DFT results

| Formula | Case | Method | Remark | Result |
|---|---|---|---|---|
| C2H5* dissociation to CH3CH* + H* at the (100) surface of iridium | - | harmonic transition-state theory on RPBE//rev-vdW-DF2 | - | log10 of the forward rate constant in s⁻¹ (200 °C) 11.3; log10 of the forward rate constant in s⁻¹ (300 °C) 11.5; log10 of the forward rate constant in s⁻¹ (400 °C) 11.7; log10 of the backward rate constant in s⁻¹ (300 °C, per site at unit coverages) 7.8 |
| SiH3–H bond-breaking step SiH4* → SiH3* + H* on Si-terminated t-MoSi2(112) with 9.7 CO nm⁻² preadsorbed | in-plane cell area 1.24 nm² | harmonic transition-state theory on r2SCAN+rVV10//rev-vdW-DF2 | the same calculation in rev-vdW-DF2 missed its lab check on clean surfaces' barriers; the surface itself rearranges; an adsorbed state may be short-lived; the layer has a lower arrangement that the search missed; may include a further rebuilding of the surface | log10 of the forward rate constant in s⁻¹ (200 °C) -22.7; log10 of the forward rate constant in s⁻¹ (300 °C) -16.7; log10 of the forward rate constant in s⁻¹ (400 °C) -12.5 |
| H2O* → OH* + H* on Rh(211) precovered with 1.7 hfac nm⁻² | 1.78 nm² cell, hfac: hexafluoroacetylacetonate | harmonic transition-state theory on optB88-vdW//rev-vdW-DF2 | the same calculation in rev-vdW-DF2 missed its lab check on clean surfaces' barriers; the layer rearranges into a lower form than its reference; the layer has a lower arrangement that the search missed; counts from the reactant's rearranged layer; the search may have missed a lower arrangement of the layer | log10 of the forward rate constant in s⁻¹ (200 °C) 3.1; log10 of the forward rate constant in s⁻¹ (300 °C) 4.8; log10 of the forward rate constant in s⁻¹ (400 °C) 6.1 |
| reaction AlCpI* → AlI* + (Cp)* on Al-terminated NiAl(100) | - | harmonic transition-state theory on optB88-vdW//rev-vdW-DF2 | the same calculation in rev-vdW-DF2 missed its lab check on barriers; an adsorbate's ring lies on the surface, and has nearly left its metal; the barrier may be far too high, as the path may not begin at the reactant's lowest pose; further bonds break past the saddle | log10 of the forward rate constant in s⁻¹ (200 °C) 7.1; log10 of the forward rate constant in s⁻¹ (300 °C) 8.2; log10 of the forward rate constant in s⁻¹ (400 °C) 8.9 |